r2SCAN-D4//ωB97X-D3(BJ) run on gas-phase dissociative ionization e⁻ + InEtCl → InEt + Cl⁺ + 2 e⁻ (remark: not checked against measurements) finished: Eth (thermochemical, 0 K) = 16.17 eV
B2GP-PLYP-D3(BJ)//ωB97X-D3(BJ) run on Br⁻ production by DEA to gas-phase IrO2Br2 with IrO2Br as the neutral fragment (remark: not checked against measurements; spin-contaminated) finished: Eth (thermochemical, 0 K) = -2.69 eV
PBE0-D3(BJ)//ωB97X-D3(BJ) run on gas-phase dissociative electron attachment e⁻ + HtBu-amd → tBu-amd⁻ + H, parent molecule: N,N'-di-tert-butylacetamidine (remark: not checked against measurements) finished: Eth (thermochemical, 0 K) = 2.19 eV
B2GP-PLYP-D3(BJ)//ωB97X-D3(BJ) run on reaction IrBr2(g) + e⁻ → IrBr⁻(g) + Br(g) (remark: not checked against measurements; a ground state's spin is unsure) finished: Eth (thermochemical, 0 K) = 1.45 eV
CCSD(T)//ωB97X-D3(BJ) run on Br⁺ fragment ion production via e⁻ + NiClBr → NiCl + Br⁺ + 2e⁻ in the gas phase (remark: not checked against measurements) finished: Eth (thermochemical, 0 K) = 15.02 eV
ωB97M-V//ωB97X-D3(BJ) run on Br⁻ production by DEA to gas-phase TaClBr2 with TaClBr as the neutral fragment (remark: not checked against measurements; a ground state's spin is unsure) finished: Eth (thermochemical, 0 K) = 0.82 eV
PBE0-D3(BJ)//ωB97X-D3(BJ) run on dissociative ionization of gaseous AlH2(SH) to AlH2⁺ + SH + 2e⁻ by electron impact (remark: not checked against measurements) finished: Eth (thermochemical, 0 K) = 11.23 eV
PBE0-D3(BJ)//ωB97X-D3(BJ) run on the gas-phase dissociative ionization e⁻ + Mo(O2CH)2 → Mo(O2CH) + O2CH⁺ (rearranged) + 2 e⁻ (remark: not checked against measurements) finished: Eth (thermochemical, 0 K) = 12.91 eV
B2GP-PLYP-D3(BJ)//ωB97X-D3(BJ) run on the gas-phase ion-pair formation e⁻ + InHBr → InBr⁺ + H⁻ + e⁻ (remark: not checked against measurements) finished: Eth (thermochemical, 0 K) = 9.38 eV
CCSD(T)//ωB97X-D3(BJ) run on gas-phase dissociative ionization e⁻ + AlH(NEtMe) → AlH⁺ + NEtMe + 2 e⁻ (remark: not checked against measurements) finished: Eth (thermochemical, 0 K) = 10.75 eV
PBE0-D3(BJ)//ωB97X-D3(BJ) run on the gas-phase dissociative electron attachment e⁻ + Ru(dmbd)(CO) → Ru(CO)⁻ + dmbd, dmbd: 2,3-dimethylbutadiene (remark: not checked against measurements) finished: Eth (thermochemical, 0 K) = 1.63 eV
B2GP-PLYP-D3(BJ)//ωB97X-D3(BJ) run on gas-phase dissociative electron attachment e⁻ + Ir(CO)(CNMe) → Ir(CO)⁻ + CNMe, CNMe: methyl isocyanide (remark: not checked against measurements; includes a large, rough spin-orbit shift) finished: Eth (thermochemical, 0 K) = 0.96 eV
r2SCAN-D4//ωB97X-D3(BJ) run on gas-phase dissociative ionization e⁻ + NiCl2(py) → NiCl2 + pyridine⁺ + 2 e⁻, py: pyridine (remark: not checked against measurements) finished: Eth (thermochemical, 0 K) = 10.19 eV
B2GP-PLYP-D3(BJ)//ωB97X-D3(BJ) run on Cl⁻ production by DEA to gas-phase WF4Cl2 with WF4Cl as the neutral fragment (remark: not checked against measurements) finished: Eth (thermochemical, 0 K) = -0.51 eV
B2GP-PLYP-D3(BJ)//ωB97X-D3(BJ) run on H⁺ fragment ion production via e⁻ + GaHCl2 → GaCl2 + H⁺ + 2e⁻ in the gas phase (remark: not checked against measurements) finished: Eth (thermochemical, 0 K) = 16.78 eV
CCSD(T)//ωB97X-D3(BJ) run on the gas-phase ion-pair formation e⁻ + GeCl(NMe2) → GeCl⁺ + NMe2⁻ + e⁻ (remark: not checked against measurements) finished: Eth (thermochemical, 0 K) = 10.29 eV
PBE0-D3(BJ)//ωB97X-D3(BJ) run on gas-phase dissociative ionization e⁻ + GeMe3(OiPr) → GeMe3 + OiPr⁺ (rearranged) + 2 e⁻ (remark: not checked against measurements) finished: Eth (thermochemical, 0 K) = 9.52 eV
ωB97M-V//ωB97X-D3(BJ) run on the gas-phase ion-pair formation e⁻ + CF3CHFCF3 → CF3CHF⁻ + CF3⁺ + e⁻, parent molecule: 1,1,1,2,3,3,3-heptafluoropropane (remark: not checked against measurements) finished: Eth (thermochemical, 0 K) = 11.40 eV
ωB97M-V//ωB97X-D3(BJ) run on the gas-phase dissociative ionization e⁻ + AlH2(PH3) → AlH(PH3) + H⁺ + 2 e⁻ (remark: not checked against measurements) finished: Eth (thermochemical, 0 K) = 15.68 eV
ωB97M-V//ωB97X-D3(BJ) run on the gas-phase dissociative ionization e⁻ + TaO2Cl → TaO2 + Cl⁺ + 2 e⁻ (remark: not checked against measurements) finished: Eth (thermochemical, 0 K) = 17.64 eV
CCSD(T)//ωB97X-D3(BJ) run on formation of the SiI3⁺/F⁻ ion pair in electron collisions with free SiFI3 molecules (remark: not checked against measurements) finished: Eth (thermochemical, 0 K) = 10.02 eV
r2SCAN-D4//ωB97X-D3(BJ) run on the gas-phase ion-pair formation e⁻ + AlH2 → AlH⁺ + H⁻ + e⁻ (remark: not checked against measurements) finished: Eth (thermochemical, 0 K) = 9.64 eV
r2SCAN-D4//ωB97X-D3(BJ) run on dissociative ionization of gas-phase SnBr2 by electron impact to give SnBr⁺ + Br + 2e⁻ (remark: not checked against measurements) finished: Eth (thermochemical, 0 K) = 10.58 eV
r2SCAN-D4//ωB97X-D3(BJ) run on gas-phase dissociative ionization e⁻ + Mo(SiMe3)F5 → Mo(SiMe3)F4⁺ (rearranged) + F + 2 e⁻ (remark: not checked against measurements; the neutral has a lower form) finished: Eth (thermochemical, 0 K) = 10.94 eV
ωB97M-V//ωB97X-D3(BJ) run on gas-phase dissociative electron attachment e⁻ + SbH2(tBu) → SbH(tBu) + H⁻ (remark: not checked against measurements) finished: Eth (thermochemical, 0 K) = 2.04 eV
PBE0-D3(BJ)//ωB97X-D3(BJ) run on the gas-phase ion-pair formation e⁻ + GeMeBr2 → GeMeBr⁺ + Br⁻ + e⁻ (remark: not checked against measurements) finished: Eth (thermochemical, 0 K) = 7.48 eV
CCSD(T)//ωB97X-D3(BJ) run on dissociative ionization of gaseous SiF3(SH) to SiF3⁺ + SH + 2e⁻ by electron impact (remark: not checked against measurements) finished: Eth (thermochemical, 0 K) = 13.22 eV
ωB97M-V//ωB97X-D3(BJ) run on the gas-phase dissociative electron attachment e⁻ + IrH(PF3)3 → Ir(PF3)3 + H⁻ (remark: not checked against measurements) finished: Eth (thermochemical, 0 K) = 2.77 eV
B2GP-PLYP-D3(BJ)//ωB97X-D3(BJ) run on formation of the RuO⁺/Cl⁻ ion pair in electron collisions with free RuOCl molecules (remark: not checked against measurements; a ground state's spin is unsure) finished: Eth (thermochemical, 0 K) = 8.52 eV
ωB97M-V//ωB97X-D3(BJ) run on the gas-phase dissociative ionization e⁻ + SiMe3(nBu) → SiMe3 + nBu⁺ (rearranged) + 2 e⁻ (remark: not checked against measurements) finished: Eth (thermochemical, 0 K) = 10.84 eV
B2GP-PLYP-D3(BJ)//ωB97X-D3(BJ) run on electron-impact ion-pair formation from gas-phase ZnCl(OAc) yielding ZnCl⁻ and rearranged OAc⁺ (remark: not checked against measurements) finished: Eth (thermochemical, 0 K) = 9.84 eV
CCSD(T)//ωB97X-D3(BJ) run on reaction TiClBr3(g) + e⁻ → TiBr3⁻(g) + Cl(g) (remark: not checked against measurements; a large triples correction) finished: Eth (thermochemical, 0 K) = 1.82 eV